Q: What does r2SCAN meta-GGA give for Rb2AlH5 (space group P4/mmm)?
A: The mean reaction energy for full H2 release is 0.99 eV per molecule and the maximum mass loss as H2 is 2.48 %.

Task: estimate the r2SCAN meta-GGA result for Li3AlH6 (space group R-3).
Answer: mean reaction energy for full H2 release 0.96 eV per molecule and maximum mass loss as H2 11.23 %